DFT results

C2In2Ta3 in P-3m1, trigonal by r2SCAN meta-GGA → bulk modulus B 176 GPa
As2KSbSc4Te2 in R-3m, rhombohedral by r2SCAN meta-GGA → bulk modulus B 56 GPa
As4BaCaCu3Fe in Cmmm, orthorhombic by r2SCAN meta-GGA → bulk modulus B 67 GPa
CsSb2Sc2 in I4/mmm, tetragonal by r2SCAN+rVV10 → bulk modulus B 21 GPa
CO2Sc3 in Fddd, orthorhombic by r2SCAN meta-GGA → bulk modulus B 181 GPa
Ag8Ga7GdO8S8 in P1, triclinic by r2SCAN meta-GGA → bulk modulus B 51 GPa
GaTiV2N2 in P3m1 by r2SCAN meta-GGA → bulk modulus B 180 GPa
Si15Ta49 in P1, triclinic by r2SCAN meta-GGA → bulk modulus B 216 GPa
HfPt4 in P4/m, tetragonal by r2SCAN meta-GGA → bulk modulus B 251 GPa
AlNaSe3SiTe in P1, triclinic by r2SCAN+rVV10 → bulk modulus B 20 GPa
BaNiO2 in Cmcm, orthorhombic by r2SCAN+U+rVV10 → bulk modulus B 90 GPa
ClGeY in P4/nmm, tetragonal by r2SCAN+rVV10 → bulk modulus B 67 GPa
Cl3Os in P6_3/mcm, hexagonal by r2SCAN+D3 → bulk modulus B 21 GPa
Zr36Au16C18PS in Pm by r2SCAN meta-GGA → bulk modulus B 156 GPa
Cl8CuLi7 in Fm-3m, cubic by r2SCAN meta-GGA → bulk modulus B 38 GPa
DyYGaAlO6 in P-1 by r2SCAN meta-GGA → bulk modulus B 208 GPa